| formula | case | functional | remark | net Mo GPC at 400 °C [atoms/nm²] |
|---|---|---|---|---|
| thermal ALD of Mo on Mo(321) from Mo(N(CH3)2)4, then H2 | doses: 10 Pa for 2 s then 100 Pa for 10 s, with 5 s purges | a mean-field microkinetic model on r²SCAN+rVV10//rev-vdW-DF2 (worse than guessing on published processes) | this model missed its lab check; every site acts as a step edge in the model; the model has no sink for the precursor's carbon, so any that stays limits growth; saturation is unsure, as dense layers rebuild the surface; no growth of Mo, with solid MoC favoured; that may be false, as this functional puts deposition too far uphill | 0.022 |